First-principles data

## Mg2SiO4 (P-3m1), -1.6% (0001) biaxial strain
r2SCANh results
calculated direct band gap: 6.665 eV
experiment: unstrained Mg2SiO4 (forsterite, Pnma): band gap 8.8 eV